RPBE on r²SCAN+rVV10 geometries predicts that InSe monolayer, free-standing, with one top-side Se point vacancy and one Mo atom (remark: the same calculation in r2SCAN+rVV10 missed its lab check; the highest hop lies on one face, not in the crossing) has an ETS (through-sheet penetration, free atom = 0) of -0.89 eV and an energy of the penetration transition state referenced to the adatom on the pristine sheet of -0.27 eV.
DFT-r2SCAN gives wurtzite AlN co-doped with Zn (16.7% of cation sites) and Zr (16.7% of cation sites) ((0001) film, equibiaxial strain -2%, one SQS realization (Al32Zn8Zr8N48), single polarization domain) (remark: not checked against measurements) a C11 of 332 GPa, a C12 of 157 GPa, a C13 of 125 GPa, a C33 of 313 GPa and a C44 of 82 GPa.
ωB97M-V//ωB97X-D3(BJ) predicts that the loss of F⁻ from SiH2FBr on gas-phase electron attachment to leave neutral SiH2Br (remark: not checked against measurements) has a thermochemical threshold Eth(0 K) of 3.20 eV.
detailed balance with unit sticking on rev-vdW-DF2 predicts that CH3C(CH2)OH on the mixed cobalt/silicon-terminated CoSi2 (110) surface (remark: this method missed its lab check on binding energies) has a log10(k_des/s⁻¹) at 200 °C of 5.3, a log10(k_des/s⁻¹) at 300 °C of 7.6 and a log10(k_des/s⁻¹) at 400 °C of 9.1.
DFT-r2SCAN gives a complex of boron substituting for carbon and boron substituting for carbon in 3C-silicon carbide (charge-state-specific ground-state geometry) (remark: not checked against measurements) a lowest eigenvalue of the elastic dipole tensor in charge state +1, with the Fermi level at the VBM (positive for lattice expansion) of -1.7 eV, a middle of the three eigenvalues of the elastic dipole P, charge state q = +1, Fermi level pinned at the VBM, P > 0 for expansion of 16.8 eV and a P1 in the +1 charge state for EF = Ev (elastic dipole principal values ordered P1 ≥ P2 ≥ P3, positive for dilatation of the crystal) of 22.5 eV.
B3LYP-D4/C-PCM with 12 explicit outer waters predicts that MnF4(H2O)2⁻ (aq) (quintet complex with an octahedral structure) has an average first-shell Mn–F distance of 1.870 Å, an average Mn–OH₂ bond length of 2.263 Å, a number of H-bonds donated by the solute to the outer waters of 4 and a no. of H-bonds accepted from outer H₂O of 7.
RPBE//rev-vdW-DF2 gives Ti(HCl)(NH)* formation from Ti(NH2)Cl* on N/Ti-terminated TiN(100) (remark: this method puts whole depositions too far uphill) a ΔEr (each adsorbed species calculated separately) of 2.90 eV.
DFT-HSE06 predicts that interstitial F next to interstitial F in InGaZnO4 (space group P2/m) (Ga and Zn ordered in rows, charge -1, spin 1/2, about Cs symmetry, nucleus: O with 2 Ga at 1.91 Å and 1 Zn at 2.24 Å, part of the defect and with the most spin) (remark: this charge is never the stable one) has a principal component of A(¹⁷O) with the smallest absolute value of 77.5 MHz, an intermediate-magnitude principal value of the ¹⁷O hyperfine tensor of 78.9 MHz, a ¹⁷O principal hyperfine coupling constant (largest in magnitude) of -287 MHz and a core contribution to the ¹⁷O Fermi contact term of 104 MHz.
DD-PBE0 on r²SCAN+rVV10 geometries gives perovskite SrZrO3 ((001) film at +1% biaxial strain, space group Pnma) (remark: not checked against measurements) a calculated energy gap of 5.75 eV.
DFT-r2SCAN gives interstitial O in amorphous In-Ga-Zn oxide (In:Ga:Zn = 3:2:1) (mean over sites) (remark: a learned potential made the glass; not checked against measurements, and a related check on crystals missed; the RPA puts such levels lower in energy) a (0/-2) charge transition level below the CBM of 0.65 eV.
ωB97M-V/C-PCM//B3LYP-D4 gives the reaction of SiF3(OB(OH)2) with HF in water to yield SiF4 and B(OH)3 (1 M undissociated species in pure water, implicit solvent only) (remark: ωB97M-V favors borates' fluorination far too much, to judge by measurements) a free-energy change ΔG from reactants to products at 25 °C of -23.2 kJ mol⁻¹.
ωB97X-D3(BJ) gives gaseous CH3CHCH2 a μ_tot of 0.39 D.